First-principles data

We ran DFT (PBEsol) on (Al, F) co-doped rutile TiO2 with 1 Al replacing Ti and 1 F replacing O in 8 formula units (energetically most favorable arrangement found, (110) epilayer strained to match RuO2, Cm space group, axes of the rutile parent cell with a ≤ b, single-domain fixed-cell response at 0 K) (remark: the same calculation in r2SCAN+rVV10 missed its lab check; the cell is polar, so this may be a frozen ferroelectric's response; undoped rutile TiO2 comes out much too soft) and found that its mean static permittivity is 112, its static permittivity normal to the film is 151, its static permittivity along a is 109, its static permittivity along b is 109 and its static permittivity along c is 117.